{"compound": "Ga1 Lu1 O5 Zn2", "space_group": "P63/mmc", "method": "r²SCAN", "volume [Å³ per atom]": 12.0}
{"compound": "NaMnHO", "space_group": "Cc", "method": "r²SCAN", "volume [Å³ per atom]": 12.0}
{"compound": "Br1 Mg2 N1", "space_group": "R-3m", "method": "r²SCAN+rVV10", "formation energy [eV per atom]": -1.18}
{"compound": "K1 Ta1 Te4 Tl2", "space_group": "I-42m", "method": "r²SCAN+rVV10", "magnetic moment [μB per atom]": 0.00}